Calculated properties

MoPt (P4/mmm), (101) surface, 4.5 Å film / r²SCAN+SOC (remark: doubtful) / density of states within about 0.2 eV of the Fermi level: 1.094 states/eV per atom
BaPtZn3 (Cmc21), (010) facet, 18.0 Å film / hybrid DFT (HSE06) / density of states within about 0.2 eV of the Fermi level: 0.406 states/eV per atom
PdTa3 (Pm-3n), gold dopant on a palladium site, 1 in 8 / DFT (PBEsol) / substitution energy: 0.4 eV
Ir3Ni (Pmmm) / DFT (PBEsol) / volume: 13 Å³/atom
InPd3Sn (C2/m), (100) facet, 14.6 Å film / DFT (PBEsol) / density of states within about 0.2 eV of the Fermi level: 0.353 states/eV per atom
BaGaIrO6 (P312), neutral hydrogen interstitial defect, 27-atom cell, from the pure elements / vdW-DF2 (remark: doubtful: it includes the strain energy of another functional's geometry) / defect formation energy: -1.2 eV
Ba3Fe3Si2NbO14 (P321), Ge substituting for Si, 1 in 4 / DFT (r2SCAN) (remark: not the ground state) / calculated widest gap near the Fermi level: 1.839 eV / calculated gap between filled and empty levels: 1.839 eV
Nb3AgHg (Fmm2) / DFT (r2SCAN) / volume: 18 Å³/atom
C4Ge3Si (Amm2) / RPA@r²SCAN / energy of formation: 0.2 eV/atom
InPt2Ti2, (100) film, about 7 Å thick (on the ordered crystal's own axes), with Au for the outermost Pt / DFT (PBEsol) / work function: 4.4 eV
HfTa5W6 (Immm), (001) facet, 13.7 Å film / DFT (LDA) / work function: 4.7 eV
Mo2SSe2Te, oxygen dopant on a sulfur site in a sheet, 1 in 6 / DFT (r2SCAN) / lattice constant a: 3.325 Å / lattice constant b: 5.721 Å / height between the outermost atoms: 3.768 Å / mean distance from the doped site to its 3 nearest neighbours: 2.058 Å / change in area per atom: -1.248 %